{"compound": "rhombohedral Y3Se2", "space_group": "R-3c", "system": "(10-11) face, 8.5 Å thin film", "method": "HSE06 hybrid DFT", "theoretical band gap Eg [eV]": 0.00}
{"compound": "BiAt", "space_group": "C2/m", "system": "As substituting for Bi (3-fold site), 1 in 12", "method": "rVV10", "substitutional energy [eV]": 0.10}
{"compound": "orthorhombic Mg2Zn5Te7", "space_group": "Imm2", "method": "r2SCAN+rVV10", "theoretical largest eigenvalue gap in the neighborhood of the Fermi level [eV]": 2.006, "theoretical E_gap (HOMO-LUMO) [eV]": 2.006}
{"compound": "Ba2HgPSb", "space_group": "P21/m", "system": "(010) surface, 11.7 Å film", "method": "r2SCAN meta-GGA", "VBM depth below vacuum [eV]": 3.77}